Relaxed structures from a DFT study of a Ga vacancy near the interface of Al2O3 on In0.5Ga0.5As(110)

They can include metastable forms and reference structures, such as a clean host or a free molecule. Learned potentials proposed many of the starting structures, and made any amorphous part.

A periodic cell (Al60As54Ga29H4In24O90, charge +1), relaxed in r2SCAN:
261
Lattice="11.849 0 0 0 12.4576 0 0.4713 -0.3127 30.4117" pbc="T T T"
As 1.654 4.134 0.161
As 1.63 8.233 0.197
As 7.357 8.266 0.19
As 1.638 12.451 0.318
As 7.802 4.141 0.464
Ga 3.097 6.193 0.505
Ga 9.066 1.904 0.666
Ga 8.889 6.453 0.673
Ga 8.939 10.031 0.733
Ga 2.729 10.306 0.82
As 7.726 12.282 0.812
Ga 2.77 2.109 0.879
H 8.535 12.291 2.093
In 0.223 4.132 2.367
In 0.275 8.217 2.444
In 6.057 8.218 2.474
In 0.176 12.372 2.503
As 4.463 2.126 2.648
In 6.128 4.171 2.562
As 4.441 6.167 2.604
As 10.433 6.199 2.577
As 10.457 10.249 2.647
As 4.402 10.264 2.616
As 10.482 2.038 2.658
In 5.845 12.403 2.705
As 1.733 -0.044 4.643
As 1.695 4.122 4.594
As 1.745 8.214 4.633
As 7.645 8.244 4.589
Ga 9.001 2.031 4.682
Ga 3.075 2.067 4.713
As 7.655 4.112 4.722
Ga 3.135 6.15 4.678
Ga 9.038 6.184 4.655
Ga 3.064 10.313 4.695
Ga 9.003 10.32 4.656
As 7.613 12.407 4.679
In 0.125 -0.031 6.709
In 0.117 4.099 6.683
In 0.113 8.242 6.679
In 6.059 8.231 6.677
As 4.479 10.322 6.715
As 10.385 10.339 6.708
In 6.049 -0.038 6.774
As 4.459 2.043 6.784
As 10.354 2.034 6.775
As 4.47 6.151 6.759
As 10.361 6.165 6.755
In 6.092 4.098 6.877
As 1.74 8.256 8.744
As 1.751 -0.038 8.774
As 7.659 -0.041 8.839
Ga 3.1 2.056 8.849
As 1.689 4.098 8.798
Ga 3.087 6.162 8.795
Ga 8.976 6.161 8.816
As 7.667 8.257 8.762
Ga 3.108 10.338 8.754
Ga 9.017 10.342 8.755
Ga 8.98 2.054 8.852
As 7.597 4.106 9.091
As 4.469 6.155 10.838
In 6.038 8.232 10.795
In 0.167 8.279 10.822
As 4.51 10.347 10.786
As 10.368 10.319 10.818
In 6.048 0.01 10.895
As 10.424 1.949 10.91
As 4.472 2.079 10.935
In 12.014 4.066 10.941
As 10.413 6.161 10.866
In 0.196 12.331 10.865
In 6.102 4.135 11.393
Ga 3.192 10.333 12.842
Ga 8.972 10.379 12.841
As 1.787 -0.102 12.931
As 8.954 2.109 12.922
As 1.834 4.108 12.942
Ga 3.121 6.257 12.875
Ga 9.287 6.659 12.944
As 1.751 8.303 12.891
As 7.645 0 13.018
Ga 3.144 1.971 13.023
As 7.555 8.328 12.952
In 6.093 4.124 14.361
As 10.519 1.979 14.85
As 4.629 10.429 14.829
In 11.989 8.352 14.948
As 10.257 10.273 14.883
In 11.909 12.256 14.872
In 12.07 4.096 14.964
As 4.386 6.128 14.96
As 10.45 6.172 15.011
As 4.512 2.105 15.11
In 5.955 8.206 15.076
In 6.226 0.07 15.333
As 7.812 3.923 16.521
Ga 2.622 6.447 16.689
Ga 3.089 10.354 16.707
As 1.677 -0.056 16.891
Ga 2.848 2.068 16.998
Ga 8.92 6.058 16.966
Ga 8.923 10.293 16.96
Ga 9.399 1.925 17.095
As 1.448 8.522 17.134
As 7.548 8.111 17.167
As 1.439 4.253 17.294
As 7.816 0.034 17.445
H 6.707 3.93 17.554
H 4.055 10.471 17.951
O 10.654 2.745 18.34
O 3.588 6.618 18.328
O 10.335 9.954 18.288
O 9.882 5.498 18.76
O 3.41 1.46 18.873
Al 11.207 4.337 18.952
O 10.44 0.405 19.084
O 5.033 4.054 19.141
Al 10.995 11.298 19.225
Al 2.106 0.139 19.271
Al 3.842 5.275 19.409
Al 3.867 7.838 19.579
Al 7.041 8.438 19.627
O 5.169 9.019 19.574
Al 9.748 9.075 19.737
O 8.06 9.861 19.687
O 0.821 11.157 19.693
O 8.763 7.636 19.848
Al 11.108 1.772 19.915
Al 4.038 2.669 19.989
O 6.281 11.552 20.061
O 1.084 1.36 20.227
O 2.809 4.079 20.208
Al 9 6.001 20.224
O 3.214 11.282 20.237
Al 4.867 10.607 20.335
O 5.942 2.278 20.433
Al 6.254 3.991 20.436
O 0.754 5.722 20.441
O 2.314 8.37 20.351
O 7.359 5.355 20.508
O 4.548 6.498 20.52
Al 1.904 10.11 20.544
O 10.878 3.581 20.631
O 11.292 8.518 20.673
Al 6.319 0.651 20.779
O 10.079 10.703 20.777
Al 8.121 11.182 20.778
Al 0.81 7.392 20.926
O 8.049 0.507 21.124
O 6.714 7.935 21.396
Al 1.69 4.62 21.475
Al 5.946 6.315 21.62
O 10.664 1.208 21.696
O 3.532 2.129 21.664
Al 1.831 1.781 21.764
O 9.845 5.912 21.833
O 5.461 4.5 21.937
Al 11.181 9.925 21.991
O 5.222 0.387 22.076
O 4.978 10.165 22.104
Al 9.005 1.403 22.244
Al 10.226 4.174 22.199
O 1.189 9.958 22.154
O 7.761 10.471 22.403
O 1.112 3.204 22.478
O 8.738 3.14 22.599
Al 6.458 9.242 22.559
O 2.636 5.425 22.728
O 0.572 7.088 22.735
O 1.403 0.497 22.941
Al 4.806 1.952 22.998
Al 10.626 7.131 22.997
Al 11.455 0.41 23.059
O 5.196 6.595 23.18
O 10.408 8.86 23.187
Al 4.746 11.584 23.245
O 11.03 11.227 23.302
Al 4.332 5.023 23.366
O 8.936 0.427 23.723
O 11.123 4.376 23.699
Al 1.956 9.646 23.725
O 2.888 8.168 23.835
O 6.443 1.95 23.882
Al 1.961 6.605 23.924
O 4.268 3.4 24.044
Al 7.949 11.376 23.961
Al 7.583 3.293 24.113
O 3.199 10.878 24.136
O 4.076 0.72 24.162
O 6.133 8.732 24.192
O 6.248 11.674 24.192
Al 0.457 2.991 24.286
O 11.178 1.549 24.371
Al 4.524 7.647 24.415
Al 2.329 0.564 24.474
O 10.103 6.689 24.614
Al 10.703 10.024 24.606
O 6.894 4.738 24.667
O 2.05 2.24 24.942
O 3.602 6.016 24.923
O 0.683 9.664 24.916
O 8.852 10.258 24.965
Al 9.505 1.274 25.238
Al 5.992 0.651 25.283
Al 11.216 5.323 25.256
O 8.811 2.913 25.353
O 0.896 6.383 25.393
Al 3.684 2.782 25.581
O 12.071 3.83 25.85
Al 6.547 8.507 25.912
O 2.038 -0.199 26.031
O 7.709 0.458 25.97
Al 3.315 11.03 25.976
O 7.513 7.005 26.078
O 4.813 8.176 26.136
Al 9.264 7.025 26.157
O 5.009 1.801 26.343
Al 6.837 5.305 26.301
O 4.925 11.468 26.311
O 10.764 10.318 26.379
O 2.979 3.98 26.74
Al 3.772 5.604 26.659
O 10.191 5.643 26.764
O 2.512 9.713 26.827
Al 0.645 9.942 26.774
Al 8.974 10.097 26.796
O 10.079 1.413 26.89
O 7.127 9.818 26.937
O 5.363 5.433 27.102
Al 1.17 6.811 27.14
Al 8.972 3.046 27.162
Al 1.304 3.665 27.244
O 9.443 8.364 27.287
O 2.887 6.961 27.439
O 7.723 4.306 27.497
Al 3.725 8.565 27.524
O 12.142 8.271 27.589
Al 7.909 0.337 27.737
Al 5.744 10.734 27.702
Al 1.746 0.322 27.809
O 0.933 1.976 27.819
O 0.733 5.263 27.95
O 0.492 11.458 27.967
O 9.069 11.465 27.99
Al 4.949 1.212 28.093
O 3.38 0.548 28.239
O 6.27 -0.123 28.309
Al 11.076 1.854 28.256
O 8.029 1.988 28.285
O 10.39 3.502 28.326
Al 10.846 5.204 28.355
O 4.722 9.584 28.493
Al 10.657 8.247 28.627
Al 10.718 11.479 28.795
Al 6.939 3.318 28.871
O 5.415 2.571 29.042
O 10.503 6.598 29.362
O 10.693 0.707 29.52
O 10.579 9.807 29.498
H 4.65 5.888 29.78

A periodic cell (Al60As54Ga29H4In24O90, charge -3), relaxed in r2SCAN:
261
Lattice="11.849 0 0 0 12.4576 0 0.4713 -0.3127 30.4117" pbc="T T T"
As 1.633 4.108 0.128
As 1.592 8.229 0.186
As 7.355 8.267 0.159
As 1.604 12.416 0.306
As 7.798 4.158 0.424
Ga 3.066 6.189 0.479
Ga 9.053 1.912 0.644
Ga 8.89 6.46 0.658
Ga 8.929 10.037 0.717
Ga 2.709 10.285 0.83
As 7.702 12.289 0.779
Ga 2.73 2.07 0.86
H 8.5 12.304 2.067
In 0.196 4.131 2.356
In 6.077 4.172 2.497
In 0.241 8.224 2.451
In 6.038 8.213 2.457
In 0.134 12.36 2.502
As 10.452 2.035 2.622
As 4.414 2.119 2.617
As 4.393 6.174 2.573
As 10.405 6.202 2.561
As 10.407 10.246 2.646
As 4.373 10.255 2.61
In 5.812 12.402 2.7
As 1.639 4.128 4.581
As 7.602 4.111 4.623
Ga 8.987 6.185 4.649
As 1.684 8.227 4.635
As 7.582 8.243 4.588
As 1.675 12.402 4.63
Ga 8.955 2.028 4.654
Ga 3.012 2.062 4.709
Ga 3.077 6.163 4.67
Ga 3.022 10.312 4.708
Ga 8.945 10.32 4.676
As 7.552 12.408 4.674
In 11.902 -0.032 6.719
As 10.288 2.027 6.713
In 11.897 4.099 6.703
As 4.389 6.168 6.738
As 10.292 6.178 6.73
In 5.99 8.243 6.71
In 11.886 8.258 6.703
As 4.398 10.332 6.731
As 10.29 10.345 6.728
In 5.985 -0.032 6.811
As 4.375 2.042 6.761
In 6.007 4.104 6.757
As 1.629 -0.036 8.799
As 1.606 4.112 8.81
As 7.555 4.09 8.848
Ga 2.976 6.178 8.8
Ga 8.905 6.17 8.832
As 1.617 8.266 8.782
As 7.552 8.263 8.8
Ga 2.985 10.346 8.788
Ga 8.898 10.367 8.817
As 7.55 -0.012 8.874
Ga 9.002 2.04 8.882
Ga 2.993 2.05 8.861
In 11.781 0.076 10.836
As 4.332 6.156 10.845
As 4.349 10.376 10.82
As 4.359 2.049 10.923
In 11.789 3.989 10.891
As 10.272 6.163 10.88
In 5.898 8.258 10.879
In 11.815 8.282 10.859
As 10.244 10.37 10.859
As 10.099 2.033 11.04
In 6.009 4.12 11.038
In 5.99 -0.025 11.056
Ga 8.693 10.441 12.849
As 1.562 -0.002 12.928
Ga 8.764 6.121 12.896
Ga 2.911 6.195 12.881
As 1.593 8.3 12.905
As 7.502 8.255 12.941
Ga 2.967 10.39 12.875
As 7.712 0.204 12.971
Ga 2.987 2.052 13.017
As 7.666 3.953 13.033
As 1.562 4.101 12.998
As 10.17 10.347 14.814
As 4.446 10.477 14.845
In 11.628 0.069 14.878
As 10.294 6.177 14.905
In 5.785 8.259 14.949
In 5.95 4.187 14.99
As 4.194 6.17 14.966
In 11.801 8.344 14.967
In 6.245 0.045 15.145
As 4.41 2.055 15.112
In 11.832 4.017 15.139
As 10.06 2.124 15.199
Ga 8.639 6.184 16.655
Ga 2.928 10.284 16.715
Ga 2.544 6.457 16.778
As 1.554 -0.093 16.87
Ga 8.826 10.275 16.853
Ga 2.777 2.024 16.97
As 7.393 8.239 17.078
As 1.282 8.476 17.159
Ga 9.723 1.343 17.441
As 1.385 4.212 17.399
As 7.198 4.383 17.374
As 7.69 -0.056 17.461
H 6.183 5.473 17.683
H 3.858 10.387 18.013
O 10.295 9.768 18.198
O 3.518 6.608 18.397
O 10.677 0.197 18.795
O 3.444 1.409 18.819
O 10.582 2.616 18.998
Al 11.147 11.037 19.012
Al 11.272 4.223 19.13
O 9.98 5.336 19.086
Al 2.243 0.079 19.185
O 4.616 4.163 19.225
Al 3.264 5.298 19.635
Al 3.923 7.802 19.597
Al 7.048 8.386 19.588
O 5.215 9.005 19.578
O 0.91 11.055 19.645
Al 9.748 8.976 19.695
O 8.085 9.79 19.73
O 8.73 7.56 19.787
Al 11.335 1.359 19.924
Al 3.964 2.646 19.966
O 6.345 11.561 20.067
O 5.946 2.314 20.158
Al 6.113 4.066 20.153
O 1.218 1.153 20.296
Al 8.936 5.951 20.288
Al 4.939 10.603 20.304
O 3.317 11.356 20.285
O 2.531 3.733 20.376
O 1.598 5.964 20.378
O 2.454 8.506 20.377
Al 6.434 0.742 20.61
O 7.25 5.384 20.577
O 4.421 6.469 20.636
Al 2.031 10.18 20.587
O 11.338 8.456 20.664
O 10.17 10.683 20.658
Al 8.148 11.188 20.7
Al 1.004 7.491 20.919
O 8.185 0.543 20.983
O 11.56 4.148 20.975
O 6.688 7.901 21.389
Al 1.45 4.51 21.543
O 10.791 1.149 21.638
Al 5.908 6.252 21.6
O 3.685 1.984 21.666
Al 1.982 1.753 21.782
O 5.378 4.349 21.873
Al 11.225 9.924 21.916
O 9.761 5.968 21.953
O 5.571 0.499 22.093
O 1.232 9.951 22.147
O 5.067 10.235 22.094
Al 9.119 1.405 22.157
Al 10.363 4.304 22.279
O 7.824 10.483 22.361
O 8.947 3.147 22.544
Al 6.513 9.237 22.513
O 1.208 3.014 22.68
O 0.604 7.036 22.691
O 2.532 5.263 22.822
O 1.538 0.417 22.958
Al 11.607 0.399 23.049
Al 4.971 2.036 22.95
Al 10.669 7.16 22.996
O 5.231 6.46 23.211
O 10.469 8.886 23.156
O 11.076 11.237 23.245
Al 4.92 11.683 23.194
Al 4.268 4.934 23.263
O 8.994 0.458 23.656
Al 2.042 9.65 23.694
O 11.238 4.392 23.782
O 2.938 8.142 23.782
O 6.596 2.054 23.908
Al 1.993 6.564 23.928
Al 8.047 11.383 23.894
O 4.223 0.727 24.09
Al 7.797 3.345 24.053
O 4.355 3.389 24.094
O 6.176 8.692 24.14
O 3.276 10.893 24.111
O 6.368 11.708 24.236
O 11.264 1.494 24.379
Al 0.572 2.924 24.375
Al 4.563 7.575 24.389
Al 2.489 0.49 24.469
O 7.204 4.824 24.588
Al 10.787 10.036 24.561
O 10.229 6.739 24.652
O 3.588 6.021 24.928
O 0.768 9.676 24.886
O 8.934 10.287 24.931
O 2.162 2.138 25.048
Al 6.19 0.773 25.203
Al 9.595 1.25 25.215
O 8.968 2.913 25.324
Al 11.321 5.326 25.303
O 0.963 6.401 25.431
Al 3.765 2.75 25.612
O 12.183 3.811 25.912
Al 6.607 8.496 25.859
Al 3.383 10.935 25.947
O 2.144 -0.267 26.038
O 7.852 0.507 25.951
O 7.599 7.022 26.077
O 4.883 8.128 26.107
Al 6.966 5.302 26.222
Al 9.351 7.027 26.164
O 5.113 1.745 26.32
O 10.84 10.288 26.339
O 4.967 11.319 26.336
Al 3.842 5.576 26.629
O 3.068 3.952 26.78
O 10.254 5.626 26.779
O 2.576 9.63 26.817
Al 0.716 9.916 26.751
Al 9.054 10.078 26.76
O 10.181 1.404 26.876
O 7.214 9.787 26.898
O 5.456 5.36 26.96
Al 9.082 3.03 27.134
Al 1.261 6.81 27.171
Al 1.402 3.645 27.326
O 9.523 8.363 27.296
O 7.812 4.282 27.44
O 2.984 6.919 27.47
Al 3.823 8.52 27.516
O 12.208 8.263 27.593
Al 8.007 0.324 27.718
Al 5.829 10.669 27.698
Al 1.837 0.282 27.797
O 1.016 1.932 27.84
O 0.561 11.422 27.942
O 0.802 5.271 27.977
O 9.153 11.443 27.954
Al 5.043 1.159 28.064
O 6.367 -0.165 28.266
O 3.463 0.542 28.253
Al 11.157 1.827 28.26
O 8.124 1.976 28.261
O 10.478 3.484 28.331
Al 10.915 5.193 28.371
O 4.836 9.497 28.507
Al 10.728 8.241 28.638
Al 7.018 3.307 28.809
Al 10.793 11.458 28.788
O 5.504 2.544 28.974
O 10.549 6.593 29.361
O 10.742 0.674 29.502
O 10.629 9.8 29.502
H 4.602 5.88 29.733

A periodic cell (Al60As54Ga29H4In24O90, charge -2, net moment 1 μB), relaxed in r2SCAN:
261
Lattice="11.849 0 0 0 12.4576 0 0.4713 -0.3127 30.4117" pbc="T T T"
As 1.628 4.118 0.14
As 1.605 8.236 0.184
As 7.357 8.278 0.175
As 1.609 12.426 0.317
As 7.81 4.171 0.444
Ga 3.07 6.188 0.484
Ga 9.064 1.927 0.655
Ga 8.894 6.476 0.675
Ga 8.928 10.055 0.725
Ga 2.714 10.292 0.84
As 7.712 12.302 0.794
Ga 2.73 2.084 0.874
H 8.509 12.318 2.082
In 0.206 4.123 2.369
In 0.258 8.217 2.45
In 6.09 4.159 2.511
In 6.045 8.203 2.472
In 0.146 12.349 2.516
As 10.465 2.025 2.637
As 4.429 2.105 2.622
As 4.407 6.16 2.574
As 10.42 6.197 2.57
As 4.38 10.244 2.627
As 10.42 10.235 2.649
In 5.822 12.386 2.713
As 1.664 4.095 4.587
As 7.628 4.077 4.629
As 1.709 8.195 4.633
As 7.597 8.213 4.602
As 1.699 12.37 4.642
Ga 3.036 2.028 4.712
Ga 8.975 1.991 4.667
Ga 3.099 6.131 4.668
Ga 9.004 6.156 4.658
Ga 3.044 10.281 4.73
Ga 8.965 10.286 4.679
As 7.57 12.372 4.684
As 10.323 1.969 6.724
In 11.926 4.045 6.698
As 4.421 6.115 6.734
As 10.323 6.124 6.737
In 6.015 8.197 6.726
In 11.915 8.202 6.693
As 10.324 10.29 6.727
In 11.936 12.366 6.73
As 4.405 1.985 6.765
In 6.034 4.048 6.751
As 4.418 10.284 6.768
In 6.017 12.369 6.823
Ga 3.015 1.967 8.848
As 1.639 4.036 8.804
As 7.615 4.011 8.825
Ga 3.013 6.101 8.784
Ga 8.952 6.104 8.841
As 1.651 8.19 8.773
As 7.605 8.195 8.803
Ga 3.011 10.27 8.832
Ga 8.953 10.295 8.816
As 1.642 12.349 8.832
As 7.598 -0.091 8.88
Ga 9.055 1.955 8.894
As 4.402 6.075 10.814
In 11.829 -0.015 10.903
As 4.396 1.922 10.901
In 11.845 3.9 10.889
In 6.015 3.986 10.934
As 10.328 6.079 10.895
In 5.981 8.161 10.889
In 11.884 8.194 10.857
As 4.401 10.253 10.864
As 10.295 10.284 10.87
In 6.033 12.313 11.042
As 10.13 1.962 11.077
Ga 8.873 6.033 12.933
Ga 3.024 6.052 12.856
As 1.685 8.159 12.891
Ga 8.768 10.348 12.863
As 1.677 12.306 12.947
As 7.674 0.055 13.019
Ga 3.052 1.933 13.006
As 1.661 3.991 12.958
As 7.566 3.984 13.018
As 7.559 8.153 12.969
Ga 3.07 10.237 12.955
In 11.75 8.154 14.813
As 10.23 10.238 14.813
In 11.77 -0.1 14.907
As 10.226 1.946 14.938
As 10.328 5.987 14.936
As 4.317 6.066 14.952
As 4.448 10.256 15.042
As 4.44 1.891 15.128
In 11.93 3.87 15.075
In 5.991 3.994 15.132
In 5.952 8.114 15.055
In 6.252 -0.128 15.235
Ga 2.526 6.316 16.632
Ga 2.715 9.926 16.753
Ga 8.923 10.249 16.888
Ga 2.814 1.929 16.986
As 7.898 3.748 17.031
Ga 8.957 5.958 16.974
As 1.622 12.208 16.974
As 1.039 8.174 17.081
As 7.569 8.027 17.17
Ga 9.696 1.67 17.298
As 1.484 4.146 17.319
As 7.796 -0.07 17.421
O 3.531 6.669 18.232
H 3.459 9.468 18.207
O 10.37 9.997 18.267
H 7.194 3.919 18.379
O 10.79 2.831 18.505
O 3.429 1.46 18.908
O 9.976 5.534 18.862
O 10.521 0.496 19.013
O 4.955 4.125 19.091
Al 11.346 4.439 19.076
Al 11.044 11.353 19.155
Al 2.144 0.157 19.294
Al 3.862 8.012 19.342
Al 3.784 5.375 19.37
Al 7.078 8.475 19.601
O 5.271 9.102 19.579
Al 9.772 9.137 19.709
O 8.087 9.903 19.679
O 0.821 11.198 19.785
O 8.806 7.697 19.876
Al 11.203 1.839 19.96
Al 4.025 2.747 19.959
O 6.311 11.612 20.089
O 2.794 4.145 20.233
Al 9.015 6.059 20.237
O 3.266 11.288 20.221
O 1.141 1.381 20.277
Al 6.251 4.083 20.305
O 2.31 8.393 20.317
O 5.946 2.362 20.396
O 0.726 5.751 20.411
O 4.547 6.64 20.395
Al 4.923 10.639 20.371
O 7.352 5.447 20.515
Al 1.944 10.124 20.534
Al 6.349 0.739 20.732
O 11.308 8.579 20.675
O 10.103 10.791 20.744
Al 8.137 11.25 20.727
O 11.026 3.641 20.767
Al 0.822 7.44 20.867
O 8.081 0.586 21.092
O 6.746 7.988 21.391
Al 1.659 4.655 21.479
Al 5.91 6.398 21.527
O 10.702 1.219 21.681
O 3.58 2.186 21.659
Al 1.895 1.823 21.793
O 5.414 4.574 21.837
O 9.846 5.971 21.87
Al 11.215 9.999 21.947
O 5.297 0.464 22.077
O 5.018 10.228 22.138
Al 9.047 1.452 22.219
Al 10.257 4.25 22.234
O 1.231 10.003 22.154
O 7.792 10.536 22.379
O 1.185 3.232 22.539
Al 6.506 9.286 22.54
O 8.792 3.187 22.603
O 2.626 5.482 22.708
O 0.596 7.134 22.704
O 1.458 0.534 22.961
Al 11.512 0.461 23.049
Al 4.856 2.027 22.967
Al 10.655 7.205 22.978
O 5.19 6.65 23.12
O 10.447 8.933 23.169
Al 4.805 11.663 23.245
Al 4.332 5.076 23.282
O 11.07 11.286 23.29
O 8.965 0.487 23.707
O 11.17 4.427 23.724
Al 1.995 9.712 23.71
O 2.919 8.232 23.834
O 6.491 2.033 23.879
Al 1.982 6.672 23.899
Al 7.992 11.427 23.925
O 4.311 3.471 24.024
O 4.132 0.79 24.148
Al 7.651 3.36 24.093
O 3.228 10.957 24.135
O 6.182 8.765 24.175
O 6.299 11.746 24.206
Al 0.508 3.034 24.3
O 11.219 1.596 24.363
Al 4.558 7.687 24.384
Al 2.391 0.592 24.484
O 6.979 4.811 24.638
O 10.164 6.763 24.614
Al 10.746 10.079 24.582
O 3.63 6.07 24.894
O 0.728 9.726 24.909
O 8.889 10.322 24.948
O 2.1 2.268 24.963
Al 6.069 0.756 25.247
Al 9.546 1.325 25.222
O 8.865 2.969 25.341
Al 11.271 5.381 25.256
O 0.94 6.443 25.389
Al 3.728 2.836 25.559
O 12.13 3.882 25.861
Al 6.584 8.55 25.893
O 2.087 -0.16 26.047
O 7.76 0.54 25.964
Al 3.345 11.056 25.975
O 7.56 7.057 26.07
Al 9.312 7.077 26.147
O 4.85 8.215 26.112
O 5.051 1.847 26.326
Al 6.889 5.356 26.273
O 4.947 11.476 26.317
O 10.798 10.356 26.359
Al 3.813 5.653 26.621
O 3.027 4.029 26.729
O 10.232 5.689 26.755
O 2.545 9.74 26.828
Al 0.677 9.983 26.763
Al 9.013 10.141 26.775
O 10.128 1.464 26.874
O 7.168 9.859 26.921
Al 9.021 3.093 27.147
O 5.406 5.478 27.056
Al 1.214 6.861 27.138
Al 1.358 3.707 27.262
O 9.481 8.412 27.28
O 2.933 7 27.425
O 7.767 4.352 27.471
Al 3.772 8.6 27.51
O 12.173 8.315 27.577
Al 7.95 0.385 27.727
Al 5.784 10.766 27.694
Al 1.788 0.355 27.823
O 0.973 2.008 27.814
O 0.775 5.316 27.948
O 0.521 11.492 27.951
O 9.106 11.509 27.968
Al 4.99 1.254 28.075
Al 11.116 1.894 28.249
O 6.311 -0.082 28.289
O 3.421 0.602 28.255
O 8.077 2.035 28.269
O 10.435 3.547 28.313
Al 10.888 5.25 28.349
O 4.778 9.601 28.485
Al 10.691 8.288 28.624
Al 6.984 3.366 28.847
Al 10.75 11.515 28.791
O 5.46 2.623 28.999
O 10.53 6.641 29.347
O 10.719 0.739 29.498
O 10.598 9.847 29.488
H 4.6 5.884 29.735
